DFT results

Task: estimate the rev-vdW-DF2 result for CHCHCHCCH* on Si-terminated IrSi(011) (setting with b < a < c).
Answer: shortest C-Si distance (adsorbate C, surface Si) 1.88 Å, shortest C-Ir distance (adsorbate C, surface Ir) 2.04 Å, C–H bond distance in the adsorbate 1.10 Å and max. C-C bond length (adsorbate) 1.45 Å